Calculated properties

Compound, Space group, Functional, Remark, Result
RuRh₄Al₅ intermetallic, No. 83, DFT-HSE06, doubtful: it includes the strain energy of another functional's geometry, ΔE_f -1.3 eV/atom
Ni₅GeAs, No. 123, DFT-HSE06, doubtful: it includes the strain energy of another functional's geometry, ΔE_f -0.3 eV/atom
Ir₅Co intermetallic, No. 123, DFT (LDA), -, "near-Fermi-level density of states (DOS, window half-width ≈ 0.4 eV) 1.112 states/eV per atom; spin polarization near the Fermi level -4.53 %; maximum site-projected spin moment 1.109 μB"
In₂Al₅As₄P₃, No. 160, DFT (LDA), -, electron effective mass m* 0.35 mₑ